Simulation summary

## Pmc2₁ AlInN₂(010) [wurtzite (10-10)]/P6₃mc zinc oxide (0001)B, lattice match 4
r²SCAN+rVV10 results
work of interfacial separation: 2.39 J m⁻²
shortest interatomic distance across the interface: 1.89 Å
interfacial dipole energy: 0.351 eV

## P4/mmm iron platinum (001)/Pm-3m barium stannate (100)
r²SCAN+rVV10 results
remark: this method failed a lab check: work of separation
work of interfacial separation: 2.28 J m⁻²

## P42/mnm MnF2(101) on P42/mnm FeF2(101), fit 2
r²SCAN+rVV10 results
work of interfacial separation: 1.38 J m⁻²
shortest interatomic distance across the interface: 2.09 Å
interfacial dipole energy: 0.0824 eV

## P-6m2 WC(10-10) on P63/mmc MnAs(10-10), fit 2
r²SCAN+rVV10 results
work of interfacial separation: 2.14 J m⁻²
shortest interatomic distance across the interface: 1.92 Å
contact potential difference Φ(film) − Φ(substrate): 0.636 eV

## R-3m KSmS₂(10-14)/Pnnm tetraindium tritelluride (010)
r²SCAN+rVV10 results
work of interfacial separation: 0.283 J m⁻²
shortest interatomic distance across the interface: 2.84 Å
interfacial dipole energy: -1.06 eV

## interface between vanadium(110) and β-YF3-type yttrium fluoride (001)
r²SCAN+rVV10 results
remark: this method failed a lab check: a work of adhesion's change between two substrates
work of separation (WoS): 1.13 J m⁻²
work of adhesion (capped at twice the metal surface energy): 1.13 J m⁻²
contact angle θ: 128 deg

## P6₃/mmc molybdenum ditelluride (0001)/R-3m MgAl₂Se₄(0001)
r²SCAN+rVV10 results
work of interfacial separation: 0.244 J m⁻²
shortest interatomic distance across the interface: 3.77 Å
interfacial dipole energy: 0.0541 eV

## Pm-3m thallium chloride (100)/I-4 CZTS(001), lattice match 2
r²SCAN+rVV10 results
work of interfacial separation: 0.516 J m⁻²
shortest interatomic distance across the interface: 2.24 Å
interfacial dipole energy: -1.29 eV